gas-phase reaction AsH2(OiPr) → AsH2 + OiPr by PBE0-D3(BJ) -> As-O distance to the leaving ligand in the reactant 1.781 Å, total Wiberg-Mayer bond order to the leaving ligand 0.85, relaxed force constant of the bond that breaks 357 N/m, Bader charge on the leaving ligand in the reactant -0.59 e, electronic dissociation energy to unrelaxed fragments 287 kJ/mol